First-principles data

crystal, case, method, remark, result
hydroxylated (001) surface of anatase TiO2 with 4.7 terminal OH groups per nm², "C atom (bonded to 3 H and In; one of 3 alike) of intact adsorbed InMe3, adsorbed at an areal density of 0.78/nm²", r2SCAN ΔSCF on r2SCAN+rVV10 geometries, "its lab check passed, but had no case like this; the real surface's full reconstruction is left out", "C 1s core ionization energy (relative to the vacuum level of the surface with no adsorbate, calibrated using one experimental peak) 288.50 eV"
"(2×2)-O/Ru(0001) (0.25 ML, hcp hollow)", "C atom (bonded to H, 2 C and Pt) of intact adsorbed Pt(MeCp)Me3, adsorbed at an areal density of 0.99/nm²", PBEsol ΔSCF on r2SCAN+rVV10 geometries, "its lab check passed, but had no case like this; partly dissociated, with a bond stretched by over 18%", C 1s core-level binding energy relative to E_F (calibrated against one experimental peak) 283.76 eV
bare MgO(100), "C atom (in C4F5; bonded to C and F, and to O of the surface) of reacted hexafluorobutadiene (split into C4F5 (on Mg and O) and F (on Mg)), coverage 0.71 per nm²", HSE06 ΔSCF on r2SCAN+rVV10 geometries, "its lab check passed, but had no case like this; other products may be lower", "C 1s core ionization energy (relative to the vacuum level of the surface with no adsorbate, calibrated using one experimental peak) 293.36 eV"
bare amorphous Al2O3, "C atom (bonded to 3 H and C; one of 2 alike) of intact adsorbed acetylacetone (enol), coverage 0.90 per nm²", HSE06 ΔSCF on r2SCAN+rVV10 geometries, "one small patch, and a learned potential made the glass; at best metastable, as a reacted form is lower", "C 1s core ionization energy (relative to the vacuum level of the surface with no adsorbate, calibrated using one experimental peak) 290.89 eV"
"HfO2 (amorphous, 6.7 surface OH per nm²)", "C atom (in C4H10AlO; bonded to H, O and 2 C) of the adsorbed product of the step O-H* + AlMe2(OiPr) → O-AlMe(OiPr)* + CH4, adsorbed at an areal density of 0.84/nm²", PBEsol ΔSCF on r2SCAN+rVV10 geometries, "its lab check passed, but had no case like this; one small patch, and a learned potential made the glass; the product may have lower forms", "C 1s core ionization energy (relative to the vacuum level of the surface with no adsorbate, calibrated using one experimental peak) 291.07 eV"
clean (100) facet of the cubic polymorph of TaN (distorted structure), "C atom (bonded to H, O and 2 C; one of 4 alike) of intact adsorbed Ti(OiPr)4, adsorbed at an areal density of 0.65/nm²", r2SCAN ΔSCF on r2SCAN+rVV10 geometries, "its lab check passed, but had no case like this; the thin slab distorts; the surface is metastable, as it has a lower form; the slab is probably too thin, so it may be 0.4 eV off; the hole is probably overscreened in this small cell", C 1s core-level binding energy relative to E_F (calibrated against one experimental peak) 287.41 eV
Cu(111) (clean surface), "C atom (in C4O4W; bonded to O and W; one of 2 alike) of the adsorbed product of the step W(CO)5* → W(CO)4* + CO* (earlier: W(CO)6 dissociates at its bond to CO), adsorbed at an areal density of 1.14/nm²", r2SCAN ΔSCF on r2SCAN+rVV10 geometries, "its lab check passed, but had no case like this; the product may have lower forms", C 1s core-level binding energy relative to E_F (calibrated against one experimental peak) 285.48 eV
"SiO2 (amorphous, 4.1 surface OH per nm²)", "C atom (in a molecule with no bond to the surface; bonded to 3 H and C) of intact adsorbed HNEtMe, adsorbed at an areal density of 0.69/nm²", r2SCAN ΔSCF on r2SCAN+rVV10 geometries, "its lab check passed, but had no case like this; one small patch, and a learned potential made the glass; the surface is metastable, as it has a lower form; at best metastable, as a reacted form is lower", "C 1s core ionization energy (relative to the vacuum level of the surface with no adsorbate, calibrated using one experimental peak) 290.13 eV"
"Ge(100)-p(2×2) (clean, buckled dimers)", "C atom (bonded to 3 H and Si; one of 3 alike) of intact adsorbed SiMe3(OMe), adsorbed at an areal density of 0.78/nm²", r2SCAN ΔSCF on r2SCAN+rVV10 geometries, "its lab check passed, but had no case like this", "C 1s core ionization energy (relative to the vacuum level of the surface with no adsorbate, calibrated using one experimental peak) 289.31 eV"
hydroxylated (111)-oriented slab of bixbyite In2O3 with 3.4 bridged OH groups per nm², "C atom (in C2H3O2; bonded to 2 O and C) of reacted acetic acid (split into C2H3O2 (on In) and H (on O)), adsorbed at an areal density of 0.56/nm²", r2SCAN ΔSCF on r2SCAN+rVV10 geometries, "other products may be lower; less sure, as electrons probably drifted into a level that the hole pulls down", "C 1s core ionization energy (relative to the vacuum level of the surface with no adsorbate, calibrated using one experimental peak) 293.05 eV"
Si(100)-(2×1):H with H–Si–Si–H dimers, "C atom (in C5H7CuO2; bonded to 3 H and C; one of 2 alike) of the adsorbed product of the step Si-H* + Cu(acac)2 → Si-Cu(acac)* + Hacac, adsorbed at an areal density of 0.85/nm²", PBEsol ΔSCF on r2SCAN+rVV10 geometries, "its lab check passed, but had no case like this; the product may have lower forms", "C 1s core ionization energy (relative to the vacuum level of the surface with no adsorbate, calibrated using one experimental peak) 289.65 eV"
hydroxylated monoclinic ZrO2(001) surface (7.5 bridging OH/nm²), "C atom (in C7H12HfNO; bonded to 3 H and N; one of 2 alike) of the adsorbed product of the step O-Hf(C5H5)(NMe2)2* + H2O → O-Hf(C5H5)(NMe2)(OH)* + HNMe2 (earlier: HfCp(NMe2)3 binds at O-H and loses NMe2 as HNMe2), adsorbed at an areal density of 0.93/nm²", HSE06 ΔSCF on r2SCAN+rVV10 geometries, "its lab check passed, but had no case like this; the product may have lower forms", "C 1s core ionization energy (relative to the vacuum level of the surface with no adsorbate, calibrated using one experimental peak) 290.32 eV"